Compound & Symmetry & Functional & Linear pressure coefficient of E$_g$ [meV/GPa] & Calculated band gap volume deformation potential [eV] & Calculated volume deformation potential of the minimum direct band gap [eV] & Bulk modulus −V(∂P/∂V) [GPa] \\
\hline
AgIrS2 & P21/m & r2SCAN & 8.0 & -0.85 & -0.05 & 106 \\